DFT results

[HSE06-D3(BJ)//r2SCAN+rVV10] α-cristobalite SiO2(101) with 4.9 single silanols per nm², reaction O-MoCl4* + H2S → O-MoCl3(SH)* + HCl (co-reactant's ligand exchange; following O-H* + MoCl5 → O-MoCl4* + HCl; the grafted Mo is bonded to one O of the surface), 1.63 nm² cell (remark: not checked against measurements): adsorption energy before reaction (negative if bound) = -0.71 eV, reaction energy (from the separated reactants to the separated products) = 0.02 eV, reaction energy (from the separated reactants to the separated products, at the best site found) = -0.15 eV, reaction energy (from the separated reactants to the adsorbed products, before desorption) = -0.49 eV, desorption energy of the gaseous product = 0.51 eV
[RPBE//r2SCAN+rVV10] H-terminated Si(111) with one H per top-layer Si atom, etch step (*Si)SiH2Cl + H2O(g) → *SiH + SiH2Cl(OH)(g) (H2O breaking the last Si-Si back bond), 1.15 nm² surface cell (remark: not checked against measurements): adsorption energy before reaction (negative if bound) = 0.03 eV, reaction energy (from the separated reactants to the separated products) = -0.83 eV, reaction energy (from the separated reactants to the adsorbed products, before desorption) = -0.68 eV, desorption energy of the gaseous product = -0.15 eV